Crystal & Case & Method & Remark & Initial-state In 1s binding-energy shift (relative to its element's mean in the defect-free film) [eV] & Initial-state In 1s binding-energy shift (relative to the same atom without the defect) [eV] \\
\hline
amorphous InGaZnO$_{4}$ & In atom (bonded to 5 O; 3.95 Å from the defect) at an O vacancy holding one H (charge -1; as H on metal; the missing O was bonded to 1 In, 1 Ga and 1 Zn; nearest metals Zn at 2.0 Å, In at 2.1 Å, Ga at 2.2 Å, Ga at 2.6 Å and Ga at 2.9 Å) & r2SCAN & not checked against measurements; a learned potential made the glass; it may ionize in a larger cell; metals trap two of the electrons, and in HSE06 such forms are almost never as stable as charge +1; without the cell's charged background, about 0.2 eV higher per unit of positive charge; with the core hole its sign may differ & -0.09 & 0.08 \\